We ran r2SCAN+rVV10, for the best-conducting or the mean polarisation on tetragonal Ho5Pt2Bi in I4/mcm, #140 (remark: above a zero of ε1 at 2.36 eV that is too damped to count) and found that its energy of the lowest plasmon for the best-conducting or the mean polarisation is 13.48 eV.

When orthorhombic V5GaC2 in Immm, #71 is calculated with r2SCAN+rVV10, for the best-conducting or the mean polarisation (remark: above a zero of ε1 at 1.09 eV that is too damped to count), the energy of the lowest plasmon for the best-conducting or the mean polarisation is 22.08 eV.

We ran r2SCAN, for the best-conducting or the mean polarisation on monoclinic Fe13Ge2 in C2/m, #12 (wavelength: 633, thickness: 10) (remark: above a zero of ε1 at 2.56 eV that is too damped to count) and found that its energy of the lowest plasmon for the best-conducting or the mean polarisation is 16.74 eV.

We ran PBEsol, for the best-conducting or the mean polarisation on CaMg4Zn in Pmma (wavelength: 300, thickness: 10) and found that its energy of the lowest plasmon for the best-conducting or the mean polarisation is 10.32 eV.

When orthorhombic Sc3Co2Ge3 in Cmcm, #63 is calculated with r2SCAN, for the best-conducting or the mean polarisation (remark: above a zero of ε1 at 0.45 eV that is too damped to count), the energy of the lowest plasmon for the best-conducting or the mean polarisation is 16.97 eV.

We ran PBEsol, for the best-conducting or the mean polarisation on tetragonal KBaCu2Te4 in I4mm, #107 (wavelength: 633, thickness: 10) and found that its energy of the lowest plasmon for the best-conducting or the mean polarisation is 1.91 eV.

We ran r2SCAN, for the best-conducting or the mean polarisation on monoclinic ScNb2O6 in P21/c, #14 and found that its energy of the lowest plasmon for the best-conducting or the mean polarisation is 1.61 eV.

We ran r2SCAN+rVV10, for the best-conducting or the mean polarisation on hexagonal Sc2BiTe in P63/mmc, #194 (remark: above a zero of ε1 at 0.94 eV that is too damped to count) and found that its energy of the lowest plasmon for the best-conducting or the mean polarisation is 15.87 eV.

When monoclinic Y2ZrN3 in C2/m, #12 is calculated with r2SCAN, for the best-conducting or the mean polarisation, the energy of the lowest plasmon for the best-conducting or the mean polarisation is 2.01 eV.

When tetragonal MnCo8 in I4/mmm, #139 is calculated with r2SCAN, for the best-conducting or the mean polarisation, the energy of the lowest plasmon for the best-conducting or the mean polarisation is 12.00 eV.

When φ-Mn3Al10 is calculated with r2SCAN, for the best-conducting or the mean polarisation (remark: above a zero of ε1 at 0.95 eV that is too damped to count), the energy of the lowest plasmon for the best-conducting or the mean polarisation is 17.48 eV.

When hexagonal Hf2Se in P63/mmc, #194 is calculated with r2SCAN+rVV10, for the best-conducting or the mean polarisation (remark: above a zero of ε1 at 0.53 eV that is too damped to count), the energy of the lowest plasmon for the best-conducting or the mean polarisation is 19.09 eV.